DFT results

When gaseous Pt(PMe3) (name: (trimethylphosphine)platinum) is calculated with ωB97M-V//ωB97X-D3(BJ) (remark: more diffuse functions might bind the anion more), the Pt 6s character of the excess-electron orbital in the relaxed anion is 44 %, the Pt 5d character of the excess-electron orbital in the relaxed anion is 10 %, the P 3p character of the excess-electron orbital in the relaxed anion is 9 %, the P 3s character of the excess-electron orbital in the relaxed anion is 9 %, the added-electron orbital character not attributable to occupied free-atom shells (geometry-optimized anion) is 26 % and the root-mean-square radius of the excess electron's orbital at the optimized anion geometry is 2.7 angstrom.